Simulation summary

When cubic Ti₃Mo (space group Fm-3m, cubic) is calculated with r2SCAN, the formation energy per atom is -0.01 eV atom⁻¹.
We ran r2SCAN on monoclinic SrMg₄O₅ (space group P2₁/m, monoclinic) and found that its net magnetization is 0.00 Bohr magnetons per atom.
We ran r2SCAN on the (110) face of tetragonal NaCaP (space group P4/nmm, tetragonal) and found that its E_vac − E_VBM is 3.09 eV.
We ran PET-MAD, harmonic, on a structure that the potential relaxed and DFT didn't on Ca4HfAs4 (space group P212121) and found that its lowest zone-center optical phonon frequency (MLIP, imaginary shown as negative) is 42 cm-1, its MLIP highest zone-center phonon frequency without the non-analytical correction is 258 cm-1, its lowest cell-doubling zone-boundary phonon frequency (MLIP, imaginary modes shown as negative) is 27 cm-1, its frequency of the most unstable phonon mode with a machine-learned interatomic potential (negative, or 0 if all modes are stable) is 0 cm-1, its maximum phonon frequency (machine-learning potential) is 262 cm-1 and its MLIP-predicted mean phonon wavenumber is 150 cm-1.